Within harmonic transition-state theory on optB88-vdW//rev-vdW-DF2, the reaction HCN* → CH* + N* on Al/Ir-terminated IrAl(110) (remark: the same calculation in rev-vdW-DF2 missed its lab check on barriers) is found to have a decadic logarithm of the forward rate coefficient in s⁻¹ at 200 °C of -0.6, a decadic logarithm of the forward rate coefficient in s⁻¹ at 300 °C of 1.7, a decadic logarithm of the forward rate coefficient in s⁻¹ at 400 °C of 3.4, a log10(k_rev/s⁻¹) at 300 °C, per site at unit coverages of 3.8 and a reactive sticking coefficient at 300 °C (log10) of -5.9. a pair of neutral K and Pb atoms in vacuum (lowest-energy electronic solution found, head-on encounter, energy as E_CM) was studied in scalar-relativistic LDA (remark: not checked against measurements; lacks spin-orbit coupling, which matters here), where its closest-approach distance at 1 eV equals 2.279 Å, its closest-approach distance at 3 eV equals 2.087 Å, its closest-approach distance at 10 eV equals 1.779 Å, its closest-approach distance at 30 eV equals 1.482 Å and its closest-approach distance at 100 eV equals 1.158 Å. Within CCSD(T)//ωB97X-D3(BJ), ZrF₂(NH₂) → ZrF₂ + NH₂ (gas phase) (remark: not checked against measurements; a ground state's spin is unsure) is found to have a bond dissociation energy at 0 K of 4.65 eV. The point defect Ir_Si in alpha-quartz silicon(IV) oxide (charge +2, spin 1/2, about C2 symmetry, nucleus: Si with 4 O at 1.58 to 1.74 Å, 3.23 Å from the atom with the most spin, mean of 2 alike) was studied in r²SCAN on HSE06 geometries (remark: the isotropic part lacks core polarization), where its isotropic hyperfine constant a(²⁹Si) equals 1.75 MHz and its ²⁹Si anisotropic hyperfine parameter b (with A∥ = a + 2b) equals -0.42 MHz. Within r²SCAN + Landauer transport, P substituting for Ni at the (101) twin boundary in MnP-type NiSi (1.98 solute atoms per nm²) (remark: this method missed its lab check on pure metals' clean boundaries; a lower structure may exist; may not be converged) is found to have a solute-induced increase in specific grain boundary resistance of -0.23 fΩ m², a Sharvin-corrected specific resistance of 1.45 fΩ m², a ⟨R⟩, average electron reflection probability of 47.5 % and a specific Landauer conductance (per unit area) of 0.3281 ×10¹⁵ S/m². F atom loss from gaseous IrH₂F₂ to form IrH₂F was studied in r²SCAN-D4//ωB97X-D3(BJ) (remark: not checked against measurements), where its bond dissociation energy at 0 K equals 4.37 eV. the product complex of the gas-phase silylation Al(CH3)2Cl + Si2H6 → Al(SiH3)(CH3)2 + SiH3Cl (singlet) was studied in ωB97X-D3(BJ), where its d(Si–Cl) for the bond formed by the reaction equals 2.09 Å and its bond order (Mayer) of the Si–Cl bond formed on going from reactants to products equals 0.99. The reaction O-H* + O-Hf(NMe2)3* → (O)2Hf(NMe2)2* + HNMe2 (later ligand exchange; following O-H* + Hf(NMe2)4 → O-Hf(NMe2)3* + HNMe2; the grafted Hf is bonded to two O of the surface) on m-ZrO₂(-111) surface hydroxylated with 4.5 bridge-bonded OH per nm² (surface supercell of 1.33 nm²) was studied in ωB97M-V//r²SCAN+rVV10 (remark: r2SCAN+rVV10 missed its lab check on barriers; may be largely strain), where its activation energy barrier (E_a) equals 1.39 eV and its backward barrier from the adsorbed products equals 1.13 eV. Within ωB97M-V//ωB97X-D3(BJ), electron-impact ion-pair formation from gas-phase HOCH₂CH₂OH giving HOCHCH₂OH⁺ and H⁻ (parent molecule: ethylene glycol) (remark: not checked against measurements) is found to have an E_th (thermochemical, 0 K) of 9.77 eV. Within DFT (r2SCAN), an O vacancy (charge +1; the missing O was bonded to 3 Ga; nearest metals Ga at 1.6 Å, Ga at 1.8 Å, Ga at 1.9 Å, Ga at 3.3 Å and Zn at 3.5 Å) in amorphous Ga-Zn oxide (Ga:Zn = 2:1) (remark: not checked against measurements; a learned potential made the glass; it may ionize in a larger cell; this form is never the stable one in HSE06) is found to have an rms width of the whole ESR spectrum from In, Ga and H hyperfine coupling of 59.7 mT, an rms width of the whole ESR spectrum from In, Ga and H hyperfine coupling with the dominant nucleus omitted of 23.8 mT and a spin delocalization (participation ratio, fraction of the ~170-atom cell) of 0.062. Within DFT (r2SCAN), an O atom (bonded to 1 In and 3 Zn; 3.80 Å from the defect) at an O vacancy holding two H (charge +2; as one H on metal and a hydroxyl; the missing O was bonded to 1 In and 3 Zn; nearest metals Zn at 2.0 Å, Zn at 2.3 Å, Zn at 2.4 Å, In at 2.4 Å and Zn at 3.2 Å) in amorphous ternary oxide containing indium and zinc in a mole ratio of 1 to 3 (remark: such values missed their lab check; a learned potential made the glass) is found to have an oxygen-17 quadrupolar coupling C_Q of 3.32 MHz and an EFG asymmetry parameter η of 0.45. dissociation of adsorbed CH₃CH(CH₃)NH into CH₃CH(CH₃)N* and H* on Si-terminated CoSi₂(111) was studied in harmonic transition-state theory on r²SCAN+rVV10//rev-vdW-DF2 (remark: the same calculation in rev-vdW-DF2 missed its lab check on barriers), where its decadic logarithm of the forward rate coefficient in s⁻¹ at 200 °C equals -1.7, its decadic logarithm of the forward rate coefficient in s⁻¹ at 300 °C equals 1.0, its decadic logarithm of the forward rate coefficient in s⁻¹ at 400 °C equals 2.8 and its log10(k_rev/s⁻¹) at 300 °C, per site at unit coverages equals 6.2. Within ωB97M-V//ωB97X-D3(BJ), the gas-phase ion-pair formation e⁻ + SiCl2(NMe3) → SiCl2⁻ + NMe3⁺ + e⁻ (remark: not checked against measurements) is found to have an E_th (thermochemical, 0 K) of 7.80 eV. Within DFT (r2SCAN), the interface between bcc Ta(110) and hcp Ru(0001) (intermixed interface with ~25% of atoms randomly swapped between its two planes, lowest-energy of 3 small models, bottom crystal first, 9:11 matched surface cells, up to 0.1% strain, close-packed rows mutually rotated by 5°) (remark: this method missed its lab check; the mixing is imposed, and needn't be stable) is found to have a work of adhesion between Ta (bottom) and Ru (top), including the demixing energy of 5.88 J/m^2. Within transition-state theory on PBEsol with r²SCAN+rVV10's prefactor, a Mn monomer at a close-packed step on Cu(100) (remark: the same calculation in r2SCAN+rVV10 missed its lab check on barriers) is found to have a terrace diffusion hop rate per path at 25 °C of 7000 s⁻¹, a terrace diffusion hop rate per path at 100 °C of 390000 s⁻¹, a terrace diffusion hop rate per path at 250 °C of 3.8e+07 s⁻¹ and a terrace diffusion hop rate per path at 400 °C of 4.8e+08 s⁻¹. anatase TiO2 ((112) film at +2% biaxial strain, space group C2/c, the ideal anatase cell's axes a ≤ b, single domain at 0 K and fixed strain) was studied in r²SCAN+rVV10 with PBEsol's Born charges and ε∞ (remark: this method missed its lab check), where its isotropic average of the static dielectric tensor equals 53.2, its out-of-plane static dielectric constant equals 48.5, its static dielectric constant along a equals 65.0, its static dielectric tensor component ε_bb equals 65.0 and its c-axis static κ equals 29.6. anatase-type TiO₂ with Ti-site co-doping by 1 Ga and 1 P per 8 formula units (most stable of the configurations tested, unstressed, P1 space group, axes in the ideal anatase setting with a ≤ b) was studied in PBEsol on r²SCAN+rVV10 geometries (remark: not checked against measurements), where its mean Born effective charge Z*_aa of Ti equals 6.66 e, its bb component of the Born effective charge tensor averaged over Ti sites equals 5.99 e, its mean titanium Born dynamical charge along c equals 4.55 e, its mean Born effective charge Z*_aa of Ga equals 2.96 e, its bb component of the Born effective charge tensor averaged over Ga sites equals 2.83 e and its mean gallium Born dynamical charge along c equals 4.23 e. Si nitride Si-N bond cleavage by OH⁻ (Si(OH)₃-NH₂ cluster, aqueous phase) (1 further explicit water, etchant at 1 mol/L, associative path) was studied in LC-ωPBE-D3(BJ)/SMD//B3LYP-D4 (remark: this method missed its lab check; with so few waters the separated reactants lie too high, so the etchant seems too reactive), where its relative Gibbs energy of the post-reaction complex (25 °C, separated reactants as zero) equals -59.2 kJ mol⁻¹. Within scalar-relativistic r²SCAN, a pair of neutral F and Lu atoms in vacuum (lowest-energy electronic solution found, head-on encounter, energy as E_CM) (remark: not checked against measurements) is found to have a closest-approach distance at 1 eV of 1.393 Å, a closest-approach distance at 3 eV of 1.356 Å, a closest-approach distance at 10 eV of 1.260 Å, a closest-approach distance at 30 eV of 1.103 Å, a closest-approach distance at 100 eV of 0.882 Å and a closest-approach distance at 300 eV of 0.687 Å. An O atom (neighbours In at 2.02 Å (which has 4 O), In at 2.06 Å (5 O), In at 2.16 Å (6 O)) in amorphous ternary oxide containing indium and gallium in a mole ratio of 1 to 1 (melt-quench model no. 1, without defects, 1 eV smearing, energy calibration from the experimental ZnO peak position) was studied in r²SCAN with half a core hole (remark: not checked against measurements; a learned potential made the glass), where its maximum cross-section σ_max of the 1st of 3 O K-edge absorption peaks equals 1.14 Mb, its maximum cross-section σ_max of O K-edge absorption peak 2 of 3 equals 0.85 Mb and its σ_abs at the 3rd of 3 O K-edge peaks equals 0.82 Mb. Within r²SCAN+rVV10, one NO molecule in amorphous SiCN:H dielectric whose H atomic fraction is 39% (represented by Si₃₆N₂₂C₂₈H₅₄) (at the transition state in the bottleneck of one simulation cell, centered 1.97 Å from the nearest atom of the unperturbed glass, shortest contact N···H 2.09 Å) (remark: the glass is a bond-switching model; the search can miss sites where the gas takes an electron or reacts) is found to have a highest harmonic frequency of the guest (host atoms fixed) of 1950 cm-1, a rigid-host harmonic frequency ω of guest mode 2 (in descending order of frequency) of 220 cm-1, a 3rd highest harmonic eigenfrequency of the guest with the glass immobilised of 170 cm-1, a guest harm. vib. freq. (4th highest, glass fixed) of 160 cm-1 and a guest harm. vib. freq. (5th highest, glass fixed) of 120 cm-1. Within ωB97M-V//r²SCAN+rVV10, the ligand transfer F* + BCl3 → Cl* + BFCl2, which hands Cl to a top Al atom (originally bonded to 5 F) on α-AlF3(01-12) at its fivefold site (1.92 nm² cell) (remark: r2SCAN+rVV10 missed its lab check on barriers; a lower path may exist; the ligand ends on another atom; the saddle may be that of another motion) is found to have a maximum energy climb along the path through desorption, from any state to a later one of 0.77 eV. The point defect Ni_In in bixbyite diindium trioxide (Ia-3, cubic) (charge -1, spin 1, on the In site with 6 O at a mean 2.18 Å, about S6 symmetry, nucleus: O with 3 In at 2.11 to 2.19 Å and 1 Ni at 2.15 Å, 2.15 Å from the atom with the most spin, mean of 6 alike) was studied in hybrid DFT (HSE06), where its PAW-sphere p spin population of the atom equals 0.028 electrons. A Zn atom (with a share of the trapped electrons; neighbours O at 2.04, 2.05 and 2.08 Å; nearest metal Zn at 2.70 Å; 1.51 Å from the defect) at an O vacancy (charge 0; the missing O was bonded to 4 Zn; nearest metals Zn at 1.5 Å, Zn at 1.8 Å, Zn at 2.0 Å, Zn at 2.4 Å and Zn at 3.2 Å) in amorphous ternary oxide containing indium and zinc in a mole ratio of 1 to 5 was studied in LAK ΔSCF on r²SCAN geometries (remark: not checked against measurements; a learned potential made the glass), where its ΔBE(Zn 2p) relative to the Zn mean in the defect-free film equals 0.08 eV.